Computed values

## Bi2CoFeO6 in Cm
DFT-HSE06 results
maximum local moment m_max: 3.73 μB
μ_0M_s: 0.00 T
lowest energy among non-FM spin configurations, referenced to FM: -123 meV per magnetic atom

## indium bismuth phosphide (In₂BiP) in I4̄2d, (101) face
DFT-r2SCAN results
γ_surf: 0.56 J/m^2

## lanthanum nickel chloride (LaNiCl) in R3̄m
r²SCAN+rVV10 results
mass density: 5.21 g/cc
ΔE vs. competing phases: 44 meV per atom
cohesive energy per atom: 4.86 eV/atom

## calcium zirconium oxide (Ca₂ZrO₄) in Pbam
r²SCAN+rVV10 results
mass density: 4.26 g/cc
ΔE vs. competing phases: -6 meV per atom
cohesive energy per atom: 6.67 eV/atom

## Th₂Ni₂Pd intermetallic in P4/mbm, (211) face, ISPIN = 1
DFT-r2SCAN results
vacuum work function: 3.16 eV

## Ge₄Sb₂Te₇ in R3̄m
r²SCAN+rVV10 results
bulk modulus: 40 GPa

## Li2ZnSnTe4 in I-42m
r²SCAN+rVV10 results
mass density: 4.81 g/cc
ΔE vs. competing phases: 17 meV per atom
cohesive energy per atom: 2.93 eV/atom

## Mn₃Fe intermetallic in Pmmm, double counting: fixed, kelvin: 600
r²SCAN+DMFT at 600 K with a fixed double counting results
proportion of states on the magnetic ions at the poorer edge of the DMFT band gap, defined as 0 if the gap is absent or set by a broad band: 0.00 %

## barium titanium oxide (Ba₃Ti₂O₇) in I4/mmm
DD-r²SCANH with spin-orbit coupling results
energy by which the lowest direct gap exceeds the band gap with the DD-r2SCANH functional: 0.00 eV

## trigonal SbI₃
r²SCAN+rVV10 results
mass density: 5.07 g/cc
ΔE vs. competing phases: -127 meV per atom
cohesive energy per atom: 2.16 eV/atom
lab value: density 4.917 g/cm³ (hexagonal, 290 K), cohesive energy 1.73 eV per atom (heats of formation)

## double perovskite Sr₂CaUO₆
TASK results
TASK-calculated energy separation between the lowest direct gap and the fundamental gap: 0.02 eV

## SiF₄ in I4̄3m
DFT-r2SCAN results
bulk modulus: 8 GPa